First-principles data

O-covered Ir(111) (0.25 ML, fcc sites, 2×2), S atom (bonded to 3 Ir of the surface) of reacted COS (split into CO (on Ir) and S (on Ir)), 0.98 nm⁻² coverage by r²SCAN+rVV10 (remark: other products may be lower) → shortest S(adsorbate)–Ir(surface) bond length 2.28 Å, distance from S to the farthest surface Ir atom bonded to it 2.30 Å, height above the topmost non-hydrogen atom of the adsorbate-free surface 0.6 Å